According to r2SCAN, C on Si's site next to interstitial O in 4H-SiC (space group P63mc) (4H polytype, charge 0, C1 symmetry, local vibrational mode: the 2nd highest of 6) (remark: may lie within the host's longitudinal optical band) has a Δω_harm (¹²C→¹³C at defect C) of -18.5 cm-1 and a harmonic wavenumber shift on replacing ¹²C with ¹³C at a neighboring site 1.41 Å from the defect O atom of -7.9 cm-1.

According to r2SCAN, a pair made of a Mg atom occupying a Si lattice site and a C atom occupying a Si lattice site in alpha-quartz SiO2 (charge -1, C1 symmetry, local vibrational mode: the 2nd highest of 2) (remark: its lab check passed, but had no case like this) has a Δω_harm (¹²C→¹³C at defect C) of -32.4 cm-1.

According to r2SCAN, interstitial C next to interstitial H in diamond cubic Si (space group Fd-3m) (charge 0, C1 symmetry, local vibrational mode: the 7th highest of 7, mostly of atoms other than the defect's H and C) has a Δω_harm (¹²C→¹³C at defect C) of -1.3 cm-1.

At the r2SCAN level, a pair made of interstitial H and a Si atom occupying an Al lattice site in α-Al2O3 (charge 0, C1 symmetry, local vibrational mode: the 2nd highest of 3, a bend or wag of H across its bond to Si) (remark: the structure may be metastable in r2SCAN) shows a ²⁸Si→³⁰Si isotope shift of the harmonic frequency for the defect's Si atom of -1.1 cm-1.

At the r2SCAN level, a vacancy of B next to interstitial H in BN (space group F-43m) (charge 0, C3v symmetry, local vibrational mode: the only one, mainly a stretch of N-H) shows a deuterium isotopic shift Δν in the harmonic approximation (D substituted for the defect H) of -888.2 cm-1, a ratio of harmonic wavenumbers before and after replacing the H atom in the defect with deuterium of 1.369 and an isotopic shift in harmonic frequency on replacing ¹⁴N with ¹⁵N at a site 1.02 Å from the defect's H of -6.9 cm-1.

According to r2SCAN, a C atom occupying a P lattice site in InP (charge -1, Td symmetry, local vibrational mode: the only one, 3-fold degenerate) has a Δω_harm (¹²C→¹³C at defect C) of -19.7 cm-1.

At the r2SCAN level, interstitial H next to interstitial H in rutile TiO2 (space group P42/mnm) (charge +2, C1 symmetry, local vibrational mode: the highest of 4, mainly a stretch of O-H) (remark: the perfect host has unstable modes in r2SCAN) shows an isotope shift of the harmonic frequency on replacing both H atoms of the defect with D of -957.0 cm-1, a ν(H)/ν(D) (harmonic, H → D at both defect H atoms) of 1.375 and a ¹⁶O → ¹⁸O isotope shift of the harmonic frequency for an O atom 0.98 Å from the defect H atom of -11.2 cm-1.

According to r2SCAN, In on Sn's site next to interstitial H in rutile SnO2 (space group P42/mnm) (charge 0, C1 symmetry, local vibrational mode: the highest of 3, mainly a stretch of O-H) has a deuterium isotopic shift Δν in the harmonic approximation (D substituted for the defect H) of -932.5 cm-1, a ratio of harmonic wavenumbers before and after replacing the H atom in the defect with deuterium of 1.374 and a ¹⁶O → ¹⁸O isotope shift of the harmonic frequency for an O atom 0.98 Å from the defect H atom of -11.0 cm-1.

According to r2SCAN, a pair made of interstitial H and an As atom occupying a Te lattice site in CdTe (charge 0, C3v symmetry, local vibrational mode: the 2nd highest of 3, a bend or wag of H across its bond to As, 2-fold degenerate) has a deuterium isotopic shift Δν in the harmonic approximation (D substituted for the defect H) of -118.7 cm-1 and a ratio of harmonic wavenumbers before and after replacing the H atom in the defect with deuterium of 1.387.

At the r2SCAN level, a pair made of interstitial H and a N-on-O antisite in sinoite (Si2N2O) (charge 0, Cs symmetry, local vibrational mode: the 2nd highest of 2, a bend or wag of H across its bond to N) (remark: may lie within the host's longitudinal optical band) shows a harmonic ¹⁴N → ¹⁵N isotope shift for the defect N atom of -9.1 cm-1.

At the r2SCAN level, interstitial H in cubic Y2O3 (space group Ia-3) (charge +1, C1 symmetry, local vibrational mode: the 3rd highest of 3, a bend or wag of H across its bond to O) shows a ¹⁶O → ¹⁸O isotope shift of the harmonic frequency for an O atom 0.99 Å from the defect H atom of -1.4 cm-1.

According to r2SCAN, interstitial H in wurtzite AlN (space group P63mc) (charge -1, C3v symmetry, local vibrational mode: the highest of 2, 2-fold degenerate) has a deuterium isotopic shift Δν in the harmonic approximation (D substituted for the defect H) of -480.6 cm-1 and a ratio of harmonic wavenumbers before and after replacing the H atom in the defect with deuterium of 1.391.

At the r2SCAN level, interstitial C in beta-Si3N4 (space group P63/m, hexagonal) (charge +4, Cs symmetry, local vibrational mode: the highest of 2, mainly a stretch of N-C) shows a Δω_harm (¹²C→¹³C at defect C) of -37.3 cm-1 and an isotopic shift in harmonic frequency on replacing ¹⁴N with ¹⁵N at a site 1.33 Å from the defect's C of -11.9 cm-1.

At the r2SCAN level, a pair made of interstitial N and a Zr atom occupying a Hf lattice site in m-HfO2 (charge +3, C1 symmetry, local vibrational mode: the 2nd highest of 2) (remark: its lab check passed, but had no case like this; the structure may be metastable in r2SCAN; may lie within the host's longitudinal optical band) shows a harmonic ¹⁴N → ¹⁵N isotope shift for the defect N atom of -11.5 cm-1 and a ¹⁶O → ¹⁸O isotope shift of the harmonic frequency for an O atom 1.39 Å from the defect N atom of -8.3 cm-1.

At the r2SCAN level, a pair made of interstitial H and a Hf monovacancy in hafnon (HfSiO4) (charge -1, C1 symmetry, local vibrational mode: the highest of 3 found about its light atoms, mainly a stretch of O-H) (remark: further local modes may be missing) shows a deuterium isotopic shift Δν in the harmonic approximation (D substituted for the defect H) of -954.0 cm-1, a ratio of harmonic wavenumbers before and after replacing the H atom in the defect with deuterium of 1.372 and a ¹⁶O → ¹⁸O isotope shift of the harmonic frequency for an O atom 0.98 Å from the defect H atom of -11.8 cm-1.

According to r2SCAN, Zn on Ga's site next to interstitial H in wurtzite GaN (space group P63mc) (charge 0, C3v symmetry, local vibrational mode: the highest of 3, mainly a stretch of N-H) has a deuterium isotopic shift Δν in the harmonic approximation (D substituted for the defect H) of -956.4 cm-1, a ratio of harmonic wavenumbers before and after replacing the H atom in the defect with deuterium of 1.374 and an isotopic shift in harmonic frequency on replacing ¹⁴N with ¹⁵N at a site 1.01 Å from the defect's H of -6.6 cm-1.